DFT results

formula, space group, system, theory, remark, result, lab value
Pm4HgS2, "Cmcm, #63", -, r2SCAN+rVV10, -, ratio of the two largest principal plasma energies (smaller/larger) 0.84; α_sol (flat surface) 51 %; luminous transmittance in daylight (10 nm film) 38 %; plasmonic quality factor −ε_1/ε_2 at 633 nm 0.00; power reflection coefficient at 633 nm 47 %; reflectivity difference ΔR between polarisations at λ = 633 nm 6 points, -
Li3Co2GaO6, "P-3m1, #164", -, r2SCAN+U, -, atomic volume 8.2 A^3/atom, -
Ag2BeSnSe4, "I-42m, #121", -, "HSE06 with spin-orbit coupling where it matters, at 300 K", -, electron density-of-states effective mass (HSE06) 0.14 m_e, -
Sr2YNbO6 (strontium yttrium niobate), "P2_1/c, #14", "gap: HSE06, wavelength: 589, thickness: 500", "r2SCAN with independent particles and HSE06's gap, at long wavelengths", -, static refractive index in the independent-particle approximation 2.002; Δn(ω→0) in the IPA 0.010, -
ErTaO4, C2/c, -, r²SCAN, -, heat of formation -3.59 eV atom⁻¹, -
Ca3MgFe2(CO3)6, "P-1, #2", -, r2SCAN+U, -, largest local moment 3.49 μ_B; saturation magnetic polarisation J_s 0.00 T; energy of the lowest non-ferromagnetic order relative to the ferromagnetic state -2 meV per magnetic atom, -
ordered Ga0.25Al0.75P, "P-43m, #215", -, r²SCAN, -, shear modulus μ 53 GPa; E-modulus 133 GPa, -
Pt2Ge, "I4/mmm, #139", -, anisotropic Eliashberg theory in r2SCAN, -, superconducting transition temperature from anisotropic Eliashberg theory with the r2SCAN functional 0.1 K, -
ErAlO3, Pnma, -, DD-RSH-CAM, 4f levels left out, computed difference between the lowest direct and fundamental band gaps (E_dir − E_g) in DD-RSH-CAM 0.00 eV, -
Bi3W2SbO12, "P1, #1", -, r²SCAN, -, "κ_L along a at 300 K (BTE, r2SCAN) 1.53 W/m-K; lattice thermal conductivity along the b axis at 300 K (BTE, r2SCAN) 1.63 W/m-K; lattice thermal conductivity along the c axis at 300 K (BTE, r2SCAN) 1.08 W/m-K; phonon mean free path at 50% cumulative lattice thermal conductivity at 300 K (BTE, r2SCAN) 1.2 nm; r2SCAN-BTE orientationally averaged lattice thermal conductivity at 300 K in the isotopically pure limit 1.38 W/m-K; Γ_4ph/Γ_total of heat-carrying phonons at 300 K (r2SCAN, BTE) 20.2 %", -
Zn2As2O7 (zinc pyroarsenate), "C2/m, #12", -, r²SCAN, -, heat of formation -1.46 eV atom⁻¹, -
B11 TiCu, -, -, r²SCAN, -, calculated density 6.56 g/cm^3; formation energy with respect to competing phases -10 meV per atom; E_coh 4.42 eV atom⁻¹; N(E_F) 0.58 per eV per atom, TiCu (amorphous): density 6.25 g/cm³